We ran MACE-MPA-0 (machine-learned potential) on Ta3NbCo8Ga4 (space group #221) and found that its bulk modulus B_0 is 227 GPa.

When SrMgPdAg (space group #160) is calculated with r2SCAN-L (remark: doubtful: it includes the strain energy of another functional's geometry), the formation enthalpy is -0.43 eV/atom.

When Co2Au10In3Sn (space group #8) is calculated with PBEsol, the mean interatomic distance between indium and its 12 nearest neighbouring atoms is 2.900 Å and the mean interatomic distance between tin and its 12 nearest neighbouring atoms is 2.909 Å.

We ran r2SCAN on Mn substituting for Mo (next to 8 Mo) in NbMo3 (space group Fm-3m) (8.33% Mn) and found that its lattice constant a is 6.326 Å, its average distance from the dopant site to its 8 nearest neighbors is 2.719 Å and its relative change in mean atomic volume is -1.962 %.